yttrium aluminum bromide (YAlBr6) (No. 146) was studied in HSE06, where its calculated band gap equals 4.7 eV.